DFT results

one added water molecule (whole or as two hydroxyls) in amorphous InGaZnO4 of low density (5.24 g/cm³), at a site beside a void where it rests at charge 0 as two hydroxyls, with O bonded to Ga at 1.97 Å, Zn at 2.06 Å, In at 2.42 Å, and O bonded to Ga at 1.96 Å, Ga at 1.98 Å by HSE06 (relaxed in HSE06) (remark: a learned potential made the glass; not checked against measurements, and a related check on crystals missed; one site in one model) => E(2 OH) − E(intact molecule) -0.28 eV
one extra H2O molecule (intact or dissociated into two OH groups) in amorphous In-Ga-Zn-O (In:Ga:Zn = 2:1:1), at a site beside a void where it rests at charge 0 as two hydroxyls, with O bonded to In at 2.15 Å, In at 2.18 Å, In at 2.45 Å, and O bonded to Zn at 1.95 Å, In at 2.11 Å by HSE06 (remark: a learned potential made the glass; not checked against measurements, and a related check on crystals missed; one site in one model) => E(2 OH) − E(intact molecule) -0.33 eV
one added water molecule (whole or as two hydroxyls) in amorphous In-Zn oxide (In:Zn = 1:5), at a site beside a void where it rests at charge 0 as two hydroxyls, with O bonded to Zn at 1.97 Å, Zn at 2.07 Å, Zn at 2.10 Å, and O bonded to Zn at 1.94 Å, Zn at 2.01 Å, In at 2.21 Å by DD-PBE0 (remark: a learned potential made the glass; not checked against measurements, and a related check on crystals missed; one site in one model) => E(2 OH) − E(intact molecule) -1.01 eV
one extra H2O molecule (intact or dissociated into two OH groups) in amorphous In-Ga-Zn-O (In:Ga:Zn = 3:2:1), at a site beside a void where it rests at charge 0 as two hydroxyls, with O bonded to Ga at 1.92 Å, In at 2.19 Å, In at 2.40 Å, and O bonded to In at 2.07 Å, In at 2.13 Å by HISS (remark: a learned potential made the glass; not checked against measurements, and a related check on crystals missed; one site in one model) => E(2 OH) − E(intact molecule) -0.50 eV
one added water molecule (whole or as two hydroxyls) in amorphous Ga-Zn oxide (Ga:Zn = 1:1), at a site beside a void where it rests at charge 0 as two hydroxyls, with O bonded to Ga at 1.85 Å, Zn at 1.99 Å, Zn at 2.49 Å, and O bonded to Ga at 1.98 Å, Zn at 2.01 Å, Zn at 2.09 Å by DD-PBE0 (remark: a learned potential made the glass; not checked against measurements, and a related check on crystals missed; one site in one model; includes a lasting rearrangement of the glass) => E(2 OH) − E(intact molecule) -0.31 eV
one added water molecule (whole or as two hydroxyls) in amorphous Ga-Zn oxide (Ga:Zn = 5:1), at a site beside a void where it rests at charge 0 as two hydroxyls, with O bonded to Ga at 1.91 Å, Zn at 2.08 Å, and O bonded to Ga at 1.95 Å, Zn at 2.08 Å, Ga at 2.09 Å by r²SCAN (remark: a learned potential made the glass; not checked against measurements, and a related check on crystals missed; one site in one model) => E(2 OH) − E(intact molecule) -0.39 eV
one added water molecule (whole or as two hydroxyls) in amorphous In-Zn oxide (In:Zn = 1:1), at a site beside a void where it rests at charge 0 as two hydroxyls, with O bonded to Zn at 1.95 Å, Zn at 2.12 Å, In at 2.15 Å, and O bonded to Zn at 2.01 Å, Zn at 2.14 Å, Zn at 2.23 Å by r²SCAN (remark: a learned potential made the glass; not checked against measurements, and a related check on crystals missed; one site in one model; includes a lasting rearrangement of the glass) => E(2 OH) − E(intact molecule) -0.32 eV
one added water molecule (whole or as two hydroxyls) in amorphous Ga-Zn oxide (Ga:Zn = 2:1), at a site beside a void where it rests at charge 0 as two hydroxyls, with O bonded to Zn at 2.03 Å, Zn at 2.10 Å, Zn at 2.11 Å, and O bonded to Ga at 1.88 Å, Zn at 2.09 Å by DD-PBE0 (remark: a learned potential made the glass; not checked against measurements, and a related check on crystals missed; one site in one model) => E(2 OH) − E(intact molecule) -0.25 eV
one added water molecule (whole or as two hydroxyls) in amorphous In-Ga oxide (In:Ga = 3:1), at a site beside a void where it rests at charge 0 as two hydroxyls, with O bonded to In at 2.15 Å, In at 2.24 Å, In at 2.39 Å, and O bonded to In at 2.24 Å, In at 2.27 Å by DD-PBE0 (remark: a learned potential made the glass; not checked against measurements, and a related check on crystals missed; one site in one model) => E(2 OH) − E(intact molecule) -0.29 eV
one added water molecule (whole or as two hydroxyls) in amorphous In-Zn oxide (In:Zn = 2:1), at a site beside a void where it rests at charge 0 as two hydroxyls, with O bonded to Zn at 2.05 Å, In at 2.16 Å, In at 2.22 Å, and O bonded to Zn at 1.93 Å, In at 2.12 Å by HISS (remark: a learned potential made the glass; not checked against measurements, and a related check on crystals missed; one site in one model) => E(2 OH) − E(intact molecule) -0.26 eV